{"compound": "TlW₂SbO₈", "space_group": "P-1", "method": "DFT-r2SCAN", "enthalpy of formation [eV per atom]": -2.0}
{"compound": "2H delafossite AgAlO₂", "method": "Boltzmann equation in r²SCAN", "wave-like tunneling fraction of the lattice thermal conductivity at 300 K from the Boltzmann transport equation with r2SCAN [%]": 0.50, "max-to-min anisotropy ratio of the phonon thermal conductivity at 300 K from r²SCAN BTE calculations": 1.13, "minimum principal component of κ_ph(300 K) from the BTE at the r²SCAN level [W/m·K]": 39.37, "mean relative spectral width of the phonon modes at 300 K from Boltzmann transport theory at the r²SCAN level [%]": 0.85, "average κ_L at 300 K (BTE, r2SCAN) [W/m·K]": 42.88, "isotropically averaged lattice contribution to the thermal conductivity for a crystallite size of 20 nm at 300 K (DFT, r2SCAN) [W/m·K]": 14.3}
{"compound": "KAu11Ga20", "space_group": "P4/mmm", "method": "r²SCAN+rVV10", "net magnetic moment μ [μ_B/atom]": 0.0}
{"compound": "KNbMo2Si6N12", "space_group": "R32", "method": "DFT-r2SCAN", "compression modulus [GPa]": 112}